Calculations on a full inhibitor layer of CF3C2H4SH (bound by CF3C2H4SH → C3H4SF3* + ½ H2) on bare W(110) surface (1.48 nm² cell, 6.1 molecules per nm²) with r2SCAN+rVV10 (remark: its electronic state is in doubt) yield a mean length of the S-W bonds to the surface of 2.53 Å, a mean Bader charge of a molecule's largest adsorbed fragment of -0.60 e and a change in the cell's dipole moment from the uninhibited surface (positive if its positive end points outward) of -0.35 e Å.